DFT results

formula; space group; case; method; remark; formation energy [eV]
Hf3Ti3C2N4; Cm, no. 8; neutral carbon vacancy (next to 4 Hf and 2 Ti), 36-atom host supercell, chemical potentials taken from the elemental phases; r²SCAN; -; 1.96
ordered AlSe0.5S0.5; P-6m2, no. 187; neutral aluminum vacancy (next to 1 Al and 3 S), 32-atom host supercell, chemical potentials taken from the elemental phases; LDA; -; 2.92
In5AlAs6; P3m1, no. 156; neutral arsenic vacancy (site 3 of 6), 36-atom host supercell, chemical potentials taken from the elemental phases; r²SCAN; -; 3.88
FeIrMn2; Fm-3m, no. 225; neutral iridium-on-iron antisite, 32-atom host supercell, chemical potentials taken from the elemental phases; LAK; doubtful: it includes the strain energy of another functional's geometry; -1.42
ordered InAs0.25Sb0.75; P-4m2, no. 115; neutral antimony vacancy (site 1 of 2), 32-atom host supercell, chemical potentials taken from the elemental phases; SevenNet-l3i5 (machine-learned potential); -; 1.54
ZrNb3B8; P6/mmm, no. 191; neutral boron vacancy (site 1 of 2), 24-atom host supercell, chemical potentials taken from the elemental phases; PET-MAD-S 1.6 (machine-learned potential); -; 1.22
Ga2AlP2As; P3m1; neutral Ga vacancy (next to 4 P), 24-atom cell, from the pure elements; LDA; doubtful; 4.15
trigonal tellurium; P3221, no. 154; neutral copper interstitial, 27-atom host supercell, chemical potentials taken from the elemental phases; LDA; doubtful: it includes the strain energy of another functional's geometry; 0.74
Pt3SeS5; P3m1, no. 156; neutral sulfur-on-selenium antisite, 36-atom host supercell, chemical potentials taken from the elemental phases; optB88-vdW; doubtful: it includes the strain energy of another functional's geometry; -0.43
ruthenium aluminide (RuAl); R-3m, no. 166; neutral ruthenium vacancy, (111) biaxial strain ε = -1.5%, 32-atom cell, Ru-rich limit; PBEsol; -; 1.60
InAlS3; R3c; neutral Al vacancy, 30-atom cell, from the pure elements; r²SCAN; -; 6.40
MgAu2SiO4; P-3m1, no. 164; neutral gold vacancy, 32-atom host supercell, chemical potentials taken from the elemental phases; PET-OMat-S (machine-learned potential); -; 0.73
NaSnP; P63mc; neutral P interstitial, 24-atom cell, from the pure elements; PBEsol; doubtful: it includes the strain energy of another functional's geometry; 1.43
ordered Ge0.75Si0.25; P3m1, no. 156; neutral germanium vacancy (site 3 of 6), supercell size: 32 atoms, chemical potential limit: Si-rich; MACE-MPA-0 (machine-learned potential); -; 1.88
TiSn2S3Se3; P3m1, no. 156; neutral oxygen interstitial, 36-atom host supercell, chemical potentials taken from the elemental phases; PBE+D3(BJ); -; -0.50
InGa3Al2P6; P1, no. 1; neutral phosphorus interstitial, 24-atom host supercell, chemical potentials taken from the elemental phases; PBEsol+D3; doubtful: it includes the strain energy of another functional's geometry; 2.77
SnGa4Se7; Pc, no. 7; neutral tin-on-selenium antisite (site 6 of 7), 24-atom host supercell, chemical potentials taken from the elemental phases; LDA; doubtful: it includes the strain energy of another functional's geometry; 1.89
PdTaNbS6; Cm; neutral Ta interstitial, 27-atom cell, from the pure elements; PBE+D3(BJ); -; -0.68
Mg2Pb2SSe3; P1, no. 1; neutral sulfur vacancy (next to 2 Mg and 4 Pb), 32-atom host supercell, chemical potentials taken from the elemental phases; LDA; doubtful: it includes the strain energy of another functional's geometry; 2.88
rhombohedral bismuth ferrite; -; neutral iron vacancy, 40-atom host supercell, chemical potentials taken from the elemental phases; PBEsol; -; 2.22
ordered Si0.75Ge0.25O2; C2, no. 5; neutral silicon vacancy (site 1 of 2), 24-atom host supercell, chemical potentials taken from the elemental phases; WC; doubtful: it includes the strain energy of another functional's geometry; 15.34
Li2Fe2PAs; P4mm; neutral As vacancy, 24-atom cell, from the pure elements; SevenNet-0 (machine-learned potential); -; 3.18
delta-Pd2Al3; P-3m1, no. 164; neutral oxygen interstitial, supercell size: 30 atoms, chemical potential limit: Pd-rich; MACE-MPA-0 (machine-learned potential); -; -1.83
HfZrTiN3; P3m1; neutral Zr vacancy, 24-atom cell, from the pure elements; PBEsol; -; 3.15